Cd5STe4 (space group R3m) was studied in r2SCAN meta-GGA, where its unit-cell edge length a equals 4.544 Å, its length of lattice vector c equals 55.66 Å, its ρ_calc equals 5.529 g/cm³, its average nearest-neighbour interatomic distance equals 2.749 Å and its min. internuclear distance equals 2.548 Å.
Within DFT (PBEsol), the (001) surface of Ti3W (space group Cmcm) (8.8 Å film) is found to have a WF of 4.43 eV.
Neutral V_Te (site 2 of 4) in TiMo3Te8 (space group No. 25) (24-atom host supercell, chemical potentials taken from the elemental phases) was studied in r2SCAN+rVV10, where its defect formation enthalpy ΔHf equals 3.20 eV.
Sc_Ir in Mo3Ir (space group No. 223) (1 of 8 replaced) was studied in r2SCAN meta-GGA, where its density of states within about 0.4 eV of the Fermi energy equals 0.993 states/eV per atom.
Within BEEF-vdW, W_V in Ti3VC2P2 (space group No. 156) (1 of 4 replaced) is found to have a density of states within about 0.4 eV of the Fermi energy of 0.418 states/eV per atom.
A sheet of In2Si2P3Br3 was studied in r2SCAN meta-GGA (remark: doubtful), where its ionization potential equals 6.04 eV.
the (101) Zr2Ta2Rh surface (space group No. 139) (film 6.5 angstroms in thickness) was studied in r2SCAN meta-GGA, where its WF equals 3.02 eV.
The (100) surface of Ba2MgAs2 (space group Cmc21) (4.5 Å film) was studied in HSE12s, where its theoretical Eg (direct) equals 1.362 eV.
The (110) surface of RhPt4 (space group I4/m) (13.1 Å film) was studied in r2SCAN meta-GGA, where its WF equals 5.28 eV.
Ag_Cd in CdZn2S3 (space group No. 44) (1 of 5 replaced) was studied in r2SCAN+D3(BJ), where its substitution energy equals 2.23 eV.
the (11-20) InSn2Te3 surface (space group No. 164) (film 8.8 angstroms in thickness) was studied in r2SCAN+SOC, where its EA equals 4.27 eV.
Within HSE06 hybrid DFT, the (100) surface of GaSb (space group I-4m2) (5.5 Å film) is found to have a WF of 4.51 eV. When GaSb (F-43m) is measured, the work function is 4 eV (single crystal, (100) face, p-type).
Within DFT-LDA, the (001) AgGaOS surface (space group No. 14) (film 14.6 angstroms in thickness) is found to have an EA of 5.03 eV.
A (010) film of Cs4RuO4 (roughly 13 angstroms thick, using the ordered phase's crystallographic axes) was studied in DFT (PBEsol), where its EA equals 2.70 eV.
Within HSE06 hybrid DFT, Ni substituting for Co in HfFeCo4 (space group F-43m) (1 in 16) (remark: doubtful: the cells may be in different spin or electronic states, so their differences needn't come from the stated change) is found to have a density of states within about 0.4 eV of the Fermi energy of 0.386 states/eV per atom, a spin polarization ratio near the Fermi energy of -11.10 % and a total magnetization of the cell of 36.81 Bohr magnetons.
FeNiTi2O6 (space group No. 146) was studied in r2SCAN meta-GGA, where its onset of the high-absorption region (α ≥ 10/μm) equals 2.696 eV, its optical reflectance for 589 nm light equals 18.28 %, its refractive index at 589 nm equals 2.491, its absorption index k at 589 nm equals 0.080 and its refractive index at 193 nm equals 2.102.